formula  space group  method  enthalpy of formation [eV per atom]
Fe1 Sc3 Te2 Zr3  P6̄2m  r²SCAN  -0.55